Simulation summary

compound  symmetry  system  theory  remark  directional harmonic mean hole mass ⟨1/m_h*⟩⁻¹ [m_0]
ordered K0.25Rb0.75LiTe  I4mm, tetragonal  -0.5% (001) biaxial strain  GLLB-SC  doubtful  0.931